Calculated properties

DD-r2SCAN gives Ge on Mg's site in MgO [Fm-3m] (net spin 0 μB at charge +2 and 1 μB at charge +1) (remark: one charge is never the lowest (negative U); from an extrapolated curve; such values missed their lab check) a relaxation energy in charge state +1, from the equilibrium geometry of charge state +2 of 2.18 eV and a HR factor, q = +1, starting at the q = +2 geometry of 36.

DFT (r2SCAN) predicts that ordered Te-for-N substitution (1 per 8 N sites) in aluminium nitride (AlN) [No. 186] (hexagonal wurtzite, P3m1-symmetric Al<sub>8</sub>N<sub>7</sub>Te cell with no net charge, stretched along [0001], free of lateral and shear stress) (remark: the structure may change to another form before the highest stress) has a d(Al–N) of the most stretched bond at tensile strain ε = 9.4% of 2.489 Å, a d(Al–N) of the most stretched bond at tensile strain ε = 10% of 3.799 Å, a d(Al–N) of the most stretched bond at tensile strain ε = 12.5% of 3.934 Å, a d(Al–N) of the most stretched bond at tensile strain ε = 15% of 4.066 Å, a d(Al–N) of the most stretched bond at tensile strain ε = 17.5% of 4.196 Å and a d(Al–N) of the most stretched bond at tensile strain ε = 19% of 4.274 Å.

DFT (PBEsol) predicts that Nb_6 on clean TiC(100) (putative global minimum, unreacted with the surface) (remark: the same calculation in r2SCAN+rVV10 missed its lab check; the program warned about an electronic state) has a binding energy per atom relative to free atoms (positive = bound) of 6.62 eV.

DFT (r2SCAN) predicts that a pair made of arsenic incorporated on the nitrogen sublattice and calcium incorporated on the gallium sublattice in gallium mononitride (GaN) (ground-state configuration in each charge state) (remark: not checked against measurements) has a min eig(P<sub>ij</sub>), elastic dipole tensor, q = +2, E<sub>F</sub> − E<sub>VBM</sub> = 0 (positive for expansion) of 21.4 eV, a second-largest principal value of the elastic dipole tensor P<sub>ij</sub> at q = +2 with the Fermi level at the valence band edge (positive sign for expansion) of 29.9 eV and a largest eigenvalue of the defect force-dipole tensor at charge +2, with the Fermi level at the valence band edge (positive when the defect expands the lattice) of 41.8 eV.

r2SCAN+rVV10 predicts that a free-standing (001) slab of antipolar orthorhombic (Pbca) ZrO<sub>2</sub> with 6 cation layers (O exchanged for NH on both surfaces at 2 per 53 Å² each, indexed to lattice parameters 10.1, 5.3 and 5.1 Å) (remark: not checked against measurements) has a Δd_1,2/d<sub>bulk</sub> (cation layers counted from the surface, average of both surfaces) of -2.2 %, a Δd_2,3/d<sub>bulk</sub> (cation layers counted from the surface, average of both surfaces) of 0.3 % and a Δd_3,4/d<sub>bulk</sub> (cation layers counted from the surface, average of both surfaces) of 0.2 %.

harmonic transition-state theory on RPBE//rev-vdW-DF2 gives the reaction SiF2(CH3)2* → SiF(CH3)2* + F* on Pt(111) a log10 of the backward rate constant in site⁻¹ s⁻¹ at 300 °C and unit coverages of 11.2 and a reactive sticking coefficient at 300 °C (log10) of -19.9.

r2SCAN-D4//ωB97X-D3(BJ) gives the gas-phase ligand exchange ReF6 + SiH2Cl2 → ReHF5 + SiHCl2F (remark: not checked against measurements; strong spin-orbit coupling is left out) a Δ<sub>r</sub>H(298 K) of -42.4 kJ mol⁻¹.

r2SCAN with semicore states predicts that an O atom (bonded to 1 Ga and 2 Zn at 1.84 to 1.91 Å) in a-Ga-Zn-O (cation ratio Ga:Zn = 1:5) (undefected host, quenched structure no. 4) (remark: such values missed their lab check; a learned potential made the glass) has a ¹⁷O C_Q of 5.33 MHz.